Simulation summary

Calculations on Re2Al (space group I4/mmm) with BEEF-vdW yield a volume per atom of 14 Å³ per atom.
Calculations on beta-cadmium tellurite with r²SCANh yield a computed VBM–CBM gap of 3.8 eV. In experiments on CdTeO3 (phase not stated), the band gap is 3.9 eV (direct).